{"compound": "rhombohedral intermetallic HfTi₃Bi₃", "space_group": "R3̄, no. 148", "method": "r2SCAN meta-GGA", "electron occupation of the 5d subshell per hafnium atom": 3.1, "hafnium 5d band centre (filled states only, Fermi level at zero) [eV]": -2.13, "electron occupation of the 3d subshell per titanium atom": 2.9, "titanium 3d band centre (filled states only, Fermi level at zero) [eV]": -1.46, "electron occupation of the 6s subshell per bismuth atom": 1.7, "bismuth 6s band centre (filled states only, Fermi level at zero) [eV]": -11.29}
{"compound": "PuRhGa", "space_group": "P-62m", "method": "r2SCAN meta-GGA", "electron occupation of the 6d subshell per plutonium atom": 2.4, "plutonium 6d band centre (filled states only, Fermi level at zero) [eV]": -2.84, "electron occupation of the 5f subshell per plutonium atom": 5.3, "plutonium 5f band centre (filled states only, Fermi level at zero) [eV]": -1.12, "electron occupation of the 4d subshell per rhodium atom": 8.2, "rhodium 4d band centre (filled states only, Fermi level at zero) [eV]": -2.73}
{"compound": "LaB12H12", "space_group": "P31c", "method": "r2SCAN meta-GGA", "electron occupation of the 1s subshell per hydrogen atom": 0.9, "normalized first moment of the occupied H 1s projected density of states about the VBM [eV]": -7.93}
{"compound": "monoclinic lead zirconium oxide PbZrO₃", "space_group": "P2₁/c, no. 14", "method": "r2SCAN meta-GGA", "electron occupation of the 2p subshell per oxygen atom": 4.9, "normalized first moment of the occupied O 2p projected density of states about the VBM [eV]": -2.23}